DFT results

Within r²SCAN+rVV10, TiSi2(001) (Fddd)/cubic InP(110) is found to have a closest atomic contact across the interface of 2.21 Å and a dipole potential step across the interface of -1.18 eV.